Computed values

| formula | space group | theory | surface energy γ [J m-2] |
|---|---|---|---|
| Al2Ag2Te3Se(11-1) surface | #5 | DFT (r2SCAN) | 0.33 |